Calculated properties

1. TiO₂(001) (anatase, hydroxylated, terminal OH at 4.7 nm⁻²), N atom (bonded to 2 C and Si, and to Ti of the surface) of intact adsorbed trimethyl(pyrrolidino)silane, coverage 0.78 × 10¹⁴ cm⁻²: HSE06 ΔSCF on r2SCAN+rVV10 geometries (remark: not checked against measurements; the real surface's full reconstruction is left out; at best metastable, as a reacted form is lower) core-level N 1s binding-energy shift (relative to N bonded to 2 C and Si in gaseous SiMe3(NC4H8)) 0.64 eV
2. 4H-silicon carbide, sulfur substituting for carbon paired with a silicon antisite on the carbon site, 4H polytype, charge +2, C1 symmetry, local vibrational mode: the highest of 3, in a phonon gap: DFT (r2SCAN) share of the mode's kinetic energy (on the defect's Si) 0.47, share of the mode's kinetic energy (on a Si 2.15 Å from the defect's Si, the higher in share of 2 such) 0.15, share of the mode's kinetic energy (on a Si 2.13 Å from the defect's Si) 0.14, share of the mode's kinetic energy (on a Si 2.15 Å from the defect's Si, the lower in share of 2 such) 0.06, angle of the motion from the c axis (for the defect's Si) 37 degrees
3. Rh(111) with no preadsorbed species, band of the in-plane vibration of H bonded to three Rh (the lower in wavenumber of 2 such; one mode per cell) at the reacting site after the step H2O → OH* + H* (H2O dissociates at a bond to H), supercell cross-section 1.0 nm²: rev-vdW-DF2 (remark: not checked against measurements; the product may have lower forms) infrared intensity (per cell, field normal to the surface) 0.0 km/mol
4. dangling bond on Si back-bonded to one Ge, one O and one Si near the interface between SiO₂ and Si₀.₅Ge₀.₅(001) strained to the Si lattice, 0.7 Å into the Si0.5Ge0.5 from interface 2, total charge 0, reaction: Si• + HF → Si-F + H: LC-ωPBE (remark: one path at one site in one model; the released atom ends up bonded, not free; an end point may not be fully relaxed; the path dips below its start; not checked against measurements) energy of the initial state relative to the neutral dangling bond alone and HF in the gas 0.47 eV